Calculated properties

crystal & functional & remark & nearest-neighbour Mo_ads–Si_surf distance [Å] & nearest-neighbour distance from adsorbate Mo to surface Mo [Å] & nearest-neighbour O_ads–Si_surf distance [Å] & length of the longest Mo-O bond within the adsorbed species [Å] & O-H bond length of the adsorbed species [Å] \\
\hline
MoO(OH) surface species on an MoSi$_2$(112) slab (tetragonal, Si-terminated) & rev-vdW-DF2 & some starts fell apart, so it may be short-lived & 2.52 & 3.22 & 1.66 & 1.98 & 0.97 \\